Compound & System & Functional & Remark & Result \\
\hline
SiH(CH3)3 adsorbed on Ir(111) with an Cl precoverage of 7.8 nm⁻² & in-plane cell area 1.03 nm² & r2SCAN+rVV10//rev-vdW-DF2 & the same calculation in rev-vdW-DF2 missed its lab check on clean surfaces; the search may have missed a lower arrangement of the layer & adsorption energy (negative if bound) -0.36 eV \\
atomic F adsorbed on Ru(0001) precovered with 3.9 O per nm² & 1.02 nm² cell & RPBE//rev-vdW-DF2 & the same calculation in rev-vdW-DF2 missed its lab check on clean surfaces & adsorption energy (negative if bound) -3.69 eV; change in adsorption energy from the clean surface (positive if weaker) 0.05 eV \\
MoCl4 adsorbed on Si-terminated Mo3Si(110) precovered with 7.4 CH3 per nm² & 1.35 nm² cell & RPBE//rev-vdW-DF2 & the same calculation in rev-vdW-DF2 missed its lab check on clean surfaces; the layer has a lower arrangement that the search missed & adsorption energy (negative if bound) 0.22 eV \\
NH-precovered Mo(110) (10.7 NH per nm²) with adsorbed (CH3)2NNH2 & in-plane cell area 1.12 nm² & rev-vdW-DF2 & this method missed its lab check on clean surfaces & adsorption energy (negative if bound) -0.63 eV \\
Si3H8 adsorbed on a Ni/Si-terminated NiSi(111) slab already carrying 1.3 iPr-amd per nm² & 1.54 nm² cell, iPr-amd: N,N'-diisopropylacetamidinate & optB88-vdW//rev-vdW-DF2 & the same calculation in rev-vdW-DF2 missed its lab check on clean surfaces; an adsorbed state may be short-lived; only a state on top of the layer, and a chemisorbed one may have been missed; it may split as it lands & adsorption energy (negative if bound) -0.69 eV \\
CH3CH2I adsorbed on Rh(111) precovered with 9.9 F per nm² & 1.01 nm² cell & r2SCAN+rVV10//rev-vdW-DF2 & the same calculation in rev-vdW-DF2 missed its lab check on clean surfaces; the slab's lower magnetic state isn't used & adsorption energy (negative if bound) -1.89 eV; change in adsorption energy from the clean surface (positive if weaker) -0.32 eV \\
SiHCl3/GaN(0001) with OH and H2O on the top-layer Ga atoms in a 3:1 ratio & molecular adsorbate, areal density 0.95 nm⁻² & ωB97M-V//r2SCAN+rVV10 & not checked against measurements; the slab has an unscreened polarization field; the surface is metastable, as it has a lower form; at best metastable, as a reacted form is lower in r2SCAN+rVV10 & adsorption energy (negative if bound) -0.42 eV \\